Computed values

Q: What does transition-state theory on RPBE with r2SCAN+rVV10's prefactor give for a single adsorbed gold atom on (110)-oriented molybdenum strained 1.5% in biaxial tension (remark: not checked against measurements)?
A: The hopping rate per path in the easiest direction at 25 °C is 1.2e+09 s⁻¹, the hopping rate per path in the easiest direction at 100 °C is 4.5e+09 s⁻¹ and the hopping rate per path in the easiest direction at 250 °C is 2e+10 s⁻¹.

Q: What does transition-state theory on r2SCAN+rVV10 give for a single Co atom adsorbed on Al(111) at a biaxial strain of −1.5% (remark: not checked against measurements; the adatom is metastable, as it's lower once it enters or rearranges the surface; functionals disagree on its spin)?
A: The hopping rate per path in the easiest direction at 25 °C is 2.7e+10 s⁻¹ and the hopping rate per path in the easiest direction at 100 °C is 7.3e+10 s⁻¹.

Q: What does transition-state theory on PBEsol with r2SCAN+rVV10's prefactor give for a single Ge adatom on Cu(100) (remark: the same calculation in r2SCAN+rVV10 missed its lab check on barriers)?
A: The hopping rate per path in the easiest direction at 25 °C is 2.0 s⁻¹, the hopping rate per path in the easiest direction at 100 °C is 600 s⁻¹, the hopping rate per path in the easiest direction at 250 °C is 390000 s⁻¹ and the hopping rate per path in the easiest direction at 400 °C is 1.4e+07 s⁻¹.

Task: estimate the transition-state theory on r2SCAN+rVV10 with PBEsol's prefactor result for a single Re adatom on Pd(111) (remark: this method missed its lab check on barriers; functionals disagree on its spin; the slab's magnetism may be an artefact; only a scale, as the barrier is under 3 kT).
Answer: hopping rate per path in the easiest direction at 100 °C 2.6e+11 s⁻¹, hopping rate per path in the easiest direction at 250 °C 5.5e+11 s⁻¹ and hopping rate per path in the easiest direction at 400 °C 8.3e+11 s⁻¹

Task: estimate the transition-state theory on HSE06//r2SCAN+rVV10 result for a single Sn adatom on monolayer MoTe2 (remark: the same calculation in r2SCAN+rVV10 missed its lab check on barriers; functionals disagree on its spin; the prefactor is assumed, and may be tenfold off; only a scale, as the barrier is under 3 kT).
Answer: hopping rate per path in the easiest direction at 250 °C 1.1e+12 s⁻¹ and hopping rate per path in the easiest direction at 400 °C 2.3e+12 s⁻¹

Task: estimate the transition-state theory on PBEsol result for an isolated V adatom on Rh(110) (remark: the same calculation in r2SCAN+rVV10 missed its lab check on barriers; the adatom is metastable, as it's lower once it enters or rearranges the surface; functionals disagree on its spin).
Answer: hopping rate per path in the easiest direction at 25 °C 5.3e+09 s⁻¹, hopping rate per path in the easiest direction at 100 °C 1.7e+10 s⁻¹ and hopping rate per path in the easiest direction at 250 °C 6e+10 s⁻¹

Q: What does transition-state theory on r2SCAN+rVV10 give for an isolated S adatom on W(100) (remark: this method missed its lab check on barriers; the slab's magnetism may be an artefact)?
A: The hopping rate per path in the easiest direction at 25 °C is 0.49 s⁻¹, the hopping rate per path in the easiest direction at 100 °C is 210 s⁻¹, the hopping rate per path in the easiest direction at 250 °C is 200000 s⁻¹ and the hopping rate per path in the easiest direction at 400 °C is 9e+06 s⁻¹.